Computed values

1. amorphous oxide of Ga and Zn in the atomic ratio 1:1, O atom (bonded to 1 Ga and 3 Zn; 3.81 Å from the defect) at interstitial H (charge -1; as a hydroxyl; nearest metals Ga at 2.5 Å, Zn at 2.6 Å, Zn at 2.8 Å, Zn at 2.8 Å and Ga at 3.1 Å): HSE06 on r²SCAN geometries (remark: such values missed their lab check; a learned potential made the glass; metals trap two of the electrons; includes a lasting rearrangement of the glass) C_Q(¹⁷O) 1.42 MHz
2. amorphous In-Ga oxide (In:Ga = 1:5), O atom (bonded to 1 In and 2 Ga; to 1 In and 3 Ga without the defect; 3.62 Å from the defect) at interstitial H (charge -1; as a hydroxyl; nearest metals Ga at 2.2 Å, In at 2.6 Å, Ga at 2.8 Å, Ga at 2.8 Å and Ga at 3.1 Å): LAK on r²SCAN geometries (remark: such values missed their lab check; a learned potential made the glass; metals trap two of the electrons, and in HSE06 such forms are almost never as stable as charge +1; includes a lasting rearrangement of the glass) C_Q(¹⁷O) 5.25 MHz
3. non-crystalline In–Ga–Zn oxide with [In]:[Ga]:[Zn] = 1:4:1, O atom (bonded to 1 In and 2 Ga at 1.84 to 2.17 Å), no defects, quench #8: LAK on r²SCAN geometries (remark: such values missed their lab check; a learned potential made the glass) C_Q(¹⁷O) 3.43 MHz
4. amorphous In-Ga oxide (In:Ga = 1:1), O atom (bonded to 3 Ga; 3.76 Å from the defect) at interstitial H (charge +1; as a hydroxyl; nearest metals Ga at 2.4 Å, Ga at 2.5 Å, Ga at 2.5 Å, Ga at 2.6 Å and In at 3.2 Å): r2SCAN (remark: such values missed their lab check; a learned potential made the glass) C_Q(¹⁷O) 4.94 MHz, asymmetry parameter of the nuclear quadrupole interaction 0.70
5. non-crystalline In–Ga–Zn oxide with [In]:[Ga]:[Zn] = 2:3:1, O atom (bonded to 3 Ga; 2.83 Å from the defect) at an O vacancy with one H 3.9 Å away (charge -1; as H on metal; the missing O was bonded to 1 In, 2 Ga and 1 Zn; the metals nearest to the vacant site are Zn at 1.5 Å, Ga at 1.8 Å, Ga at 2.1 Å, Zn at 2.6 Å and In at 3.6 Å): LAK on r²SCAN geometries (remark: such values missed their lab check; a learned potential made the glass; metals trap two of the electrons, and in HSE06 such forms are almost never as stable as charge +1) C_Q(¹⁷O) 4.78 MHz
6. amorphous oxide of Ga and Zn in the atomic ratio 2:1, O atom (bonded to 1 Ga and 2 Zn at 1.83 to 1.96 Å), no defects, quench #7: r²SCAN with semicore states (remark: such values missed their lab check; a learned potential made the glass) C_Q(¹⁷O) 5.30 MHz
7. amorphous InGaZnO4 quenched at 3 K/ps, O atom (bonded to 1 In, 1 Ga and 1 Zn; 3.33 Å from the defect) at an O vacancy with one H 3.6 Å away (charge -1; as H on metal; the missing O was bonded to 2 In and 1 Zn; the metals nearest to the vacant site are Zn at 1.4 Å, Ga at 1.5 Å, In at 2.4 Å, Zn at 2.9 Å and Zn at 3.5 Å): r2SCAN (remark: such values missed their lab check; a learned potential made the glass; metals trap two of the electrons, and in HSE06 such forms are almost never as stable as charge +1) C_Q(¹⁷O) 5.19 MHz, asymmetry parameter of the nuclear quadrupole interaction 0.51
8. amorphous In-Ga-Zn oxide (In:Ga:Zn = 3:1:1), O atom (bonded to 3 In and 1 Zn; 2.71 Å from the defect) at an O vacancy (charge +2; the missing O was bonded to 3 In and 1 Zn; nearest metals In at 2.2 Å, In at 2.4 Å, Zn at 2.7 Å, In at 2.7 Å and Zn at 2.9 Å): HSE06 on r²SCAN geometries (remark: such values missed their lab check; a learned potential made the glass) C_Q(¹⁷O) 3.56 MHz
9. non-crystalline In–Ga–Zn oxide with [In]:[Ga]:[Zn] = 3:2:1, O atom (bonded to 2 In and 1 Zn; 2.55 Å from the defect) at an O vacancy (charge 0; the missing O was bonded to 1 Ga and 3 Zn; nearest metals Zn at 1.6 Å, Ga at 1.7 Å, Zn at 2.3 Å, Zn at 2.5 Å and In at 3.2 Å): LAK on r²SCAN geometries (remark: such values missed their lab check; a learned potential made the glass) C_Q(¹⁷O) 4.99 MHz